With r2SCAN, we obtain for V3NaO8 (P21/m, #11) a density of 3.22 g/cm³, an energy above competing phases of 21 meV/atom and a cohesive energy of 5.63 eV/atom.
In experiments on VP (P63/mmc), the density is 5 g/cm³ (hexagonal, theoretical density). Calculations on NiAs-type VP with r2SCAN yield a density of 4.86 g/cm³, an energy above competing phases of -65 meV/atom, a cohesive energy of 4.95 eV/atom and a states at Fermi level of 0.38 per eV per atom.
Calculations on Ag8Bi7ScF32 (I4/mmm) with r2SCAN0 yield a density of 7.00 g/cm³ and an energy above competing phases of 29 meV/atom.
With r2SCAN, we obtain for MnSi15(CN2)8N16 (P1) a density of 2.32 g/cm³, an energy above competing phases of 118 meV/atom and a cohesive energy of 5.84 eV/atom.
With r2SCAN+rVV10, we obtain for Na3SbSe3 (P213, #198) a density of 4.00 g/cm³, an energy above competing phases of -21 meV/atom and a cohesive energy of 3.03 eV/atom.
Experimentally, Zr2SnC (P63/mmc) has a density of 7.16 g/cm³. Calculations on Zr2SnC MAX phase (P63/mmc) with r2SCAN yield a density of 7.19 g/cm³, an energy above competing phases of -17 meV/atom, a cohesive energy of 6.43 eV/atom and a states at Fermi level of 0.39 per eV per atom.
With r2SCAN+U+rVV10, we obtain for ZnMnGeO4 (Pnma) a density of 5.24 g/cm³ and an energy above competing phases of 32 meV/atom.
Calculations on CoYBa2O5 (P21/c, #14) with r2SCAN+U yield a density of 5.59 g/cm³ and an energy above competing phases of 2 meV/atom.
Experiment gives AlYO3 (Pnma) a density of 5.37 g/cm³ (298 K, Ce-activated). With PBEsol, we obtain for orthorhombic AlYO3 a density of 5.37 g/cm³ and an energy above competing phases of -17 meV/atom.
Calculations on Zn2BaP2 (I4/mmm, #139) with r2SCAN yield a density of 5.15 g/cm³, an energy above competing phases of 25 meV/atom and a cohesive energy of 3.17 eV/atom.
Experiment gives CrAs (B31 (MnP type), Pnma) a density of 6.81 g/cm³. With r2SCAN, we obtain for CrAs (P63/mmc, #194) a density of 6.31 g/cm³, an energy above competing phases of -107 meV/atom, a cohesive energy of 3.58 eV/atom and a states at Fermi level of 0.32 per eV per atom.
With r2SCAN, we obtain for Nb8AuCa7F48 (P-1, #2) a density of 3.00 g/cm³, an energy above competing phases of 86 meV/atom, a cohesive energy of 5.23 eV/atom and a states at Fermi level of 0.33 per eV per atom.
Calculations on Bi2AsTe (R-3m) with r2SCAN+rVV10 yield a density of 8.69 g/cm³, an energy above competing phases of 95 meV/atom, a cohesive energy of 2.71 eV/atom and a states at Fermi level of 0.54 per eV per atom.
With r2SCAN, we obtain for MgSrAsF (P4/nmm, #129) a density of 4.11 g/cm³, an energy above competing phases of 19 meV/atom and a cohesive energy of 4.11 eV/atom.
Calculations on Hf3O3N2 (Cmcm, #63) with r2SCAN yield a density of 9.10 g/cm³, an energy above competing phases of 25 meV/atom and a cohesive energy of 7.61 eV/atom.
With r2SCAN+U, we obtain for BaV2P4O14 (P-1, #2) a density of 3.41 g/cm³ and an energy above competing phases of -25 meV/atom.
With r2SCAN, we obtain for Sc2CrB6 (P6/mmm) (no spin) a density of 4.22 g/cm³, a cohesive energy of 6.09 eV/atom and a states at Fermi level of 0.329 per eV per atom.
With r2SCAN+rVV10, we obtain for Ga3Ru(NO2)4(NO3)16 (C2) a density of 2.55 g/cm³, an energy above competing phases of 15 meV/atom and a cohesive energy of 3.81 eV/atom.
With r2SCAN, we obtain for Mg2Al2S5 (P-3m1) a density of 2.40 g/cm³, an energy above competing phases of 22 meV/atom and a cohesive energy of 4.25 eV/atom.
Calculations on WCaSr2O6 (I4/m, #87) with r2SCAN+rVV10 yield a density of 6.01 g/cm³, an energy above competing phases of 16 meV/atom and a cohesive energy of 6.26 eV/atom.
With r2SCAN+rVV10, we obtain for Hf2CuNaSe5 (Cmcm, #63) a density of 6.74 g/cm³, an energy above competing phases of -4 meV/atom and a cohesive energy of 4.91 eV/atom.
Calculations on OsV (Pm-3m, #221) with r2SCAN yield a density of 14.69 g/cm³, a cohesive energy of 6.72 eV/atom and a states at Fermi level of 0.762 per eV per atom.
With PBEsol, we obtain for Al6TaHf (P4/mmm, #123) a density of 6.67 g/cm³, an energy above competing phases of 6 meV/atom and a states at Fermi level of 0.21 per eV per atom.
Measurements on AlMn (τ (L1_0), P4/mmm) find a density of 5.2 g/cm³. Calculations on tau-AlMn (P4/mmm, #123) with r2SCAN yield a density of 4.90 g/cm³, a cohesive energy of 3.73 eV/atom and a states at Fermi level of 0.362 per eV per atom.
Calculations on Mo3MnSb4O4F36 (P1, #1) with r2SCAN+rVV10 yield a density of 3.91 g/cm³, an energy above competing phases of 38 meV/atom and a cohesive energy of 4.03 eV/atom.
With r2SCAN, we obtain for Ag3HfTe4 (P-43m) a density of 6.29 g/cm³, an energy above competing phases of 58 meV/atom, a cohesive energy of 3.38 eV/atom and a states at Fermi level of 1.08 per eV per atom.
Calculations on CrP2Se6 (R3) with r2SCAN+rVV10 yield a density of 4.47 g/cm³, an energy above competing phases of 22 meV/atom, a cohesive energy of 3.29 eV/atom and a states at Fermi level of 0.47 per eV per atom.
Calculations on PdNi2 (I41/amd, #141) with r2SCAN yield a density of 10.19 g/cm³, an energy above competing phases of 43 meV/atom, a cohesive energy of 4.44 eV/atom and a states at Fermi level of 1.18 per eV per atom.
Calculations on V15PaZn24O64 (Cm, #8) with r2SCAN yield a density of 5.10 g/cm³, an energy above competing phases of 19 meV/atom and a cohesive energy of 5.00 eV/atom.
Calculations on NbAu2 (P6/mmm) with r2SCAN yield a density of 15.66 g/cm³, an energy above competing phases of -28 meV/atom, a cohesive energy of 4.59 eV/atom and a states at Fermi level of 0.27 per eV per atom.
When Sn3K4Se8 (orthorhombic) is measured, the density is 4.08 g/cm³ (X-ray density). With r2SCAN+rVV10, we obtain for Sn3K4Se8 (Ccce, #68) a density of 4.09 g/cm³, an energy above competing phases of -1 meV/atom and a cohesive energy of 3.31 eV/atom.
With r2SCAN+rVV10, we obtain for Sr2As2S5 (Pca21, #29) a density of 3.71 g/cm³, an energy above competing phases of -9 meV/atom and a cohesive energy of 4.06 eV/atom.